Computed values

HfCr₂ (space group No. 227) by r²SCAN with spin-orbit coupling -> band gap calculated with r2SCAN including spin-orbit coupling 0.00 eV